Sr2ZnTeO6 (Fm-3m) by PBEsol+U => effective mass of electrons 0.25 m₀